According to r2SCAN, the (110) surface of W2O5 (C2/c) (remark: perhaps lowered by a distortion) has a surface energy σ of 0.8 J m-2.
According to r2SCAN+rVV10, the (11-2) surface of (SF6)(F2) (C2/c) has a surface energy σ of 0.1 J m-2.
According to r2SCAN, the (111) facet of Ti2Ru4SnGe (P4/mmm) has a surface energy σ of 2.5 J m-2.
According to r2SCAN+rVV10, the (151) facet of RbTe3 (Cmcm) has a surface energy σ of 0.2 J m-2.